| crystal | symmetry | system | theory | remark | result |
|---|---|---|---|---|---|
| glassy La2Si2O7 | - | reaction La-O + NH3 → La-NH2 + H-O of one molecule with one La-O bond, attack on the La of an LaO7 unit at one 2.36 Å bond chosen for a low saddle point, leaving O shared by 3 La at 109° and 110° to that bond | r2SCAN on r2SCAN+rVV10 geometries | the same calculation in r2SCAN+rVV10 missed its lab check on reaction energies; a learned potential made the glass; other bonds change too; the search is unsure in glasses with a metal; the attacked bond doesn't fully break | net reaction energy E_rxn (reference: molecule in vacuum and empty glass matrix, negative values favorable) -0.15 eV |
| monoclinic HfO2 | P21/c | Ca on Hf's site next to W on Hf's site, charge 0 | DFT (r2SCAN) | such values missed their lab check | initial-state shift in O 1s core-electron binding energy (ΔCEBE) from its perfect-crystal value, for a single atom 1.2 Å from the defect center 0.59 eV; initial-state shift in O 1s core-electron binding energy (ΔCEBE) from its perfect-crystal value, for a single atom 1.4 Å from the defect center 1.14 eV; initial-state shift in O 1s core-electron binding energy (ΔCEBE) from its perfect-crystal value, for a single atom 2.4 Å from the defect center 1.25 eV; initial-state shift in O 1s core-electron binding energy (ΔCEBE) from its perfect-crystal value, for a single atom 2.6 Å from the defect center -0.70 eV; initial-state ΔEB(O 1s), defective minus perfect crystal, for a single atom 2.7 Å from the defect centre (lower signed value of 2 site types there) -0.29 eV; initial-state ΔEB(O 1s) w.r.t. perfect crystal (one atom at r = 2.7 Å from defect center, higher-valued of 2 site types at this r) 0.15 eV |
| single Ni adatom on clean Si(100)-p(2×2) with buckled dimers | - | - | DFT-PBEsol | the same calculation in r2SCAN+rVV10 missed its lab check on barriers; the adatom is metastable, as it's lower once it enters or rearranges the surface; it may sink or react before it hops; it lies within the top layers, so is no ordinary adatom | ΔE_hop, easy direction 0.720 eV |
| zinc-blende CdTe | F-43m | vacancy of Te next to a vacancy of Te, charge 0, atom: Cd with 1 Cd at 2.75 Å and 2 Te at 2.99 Å, part of the defect | r2SCAN ΔSCF | such values missed their lab check, which had only other elements | Cd 3d core-electron binding energy shift (ΔCEBE) relative to the pristine lattice -0.11 eV; initial-state contribution to the Cd 3d core-level shift relative to the perfect crystal -0.19 eV; screening contribution to the Cd 3d binding-energy shift with respect to the pristine crystal 0.08 eV |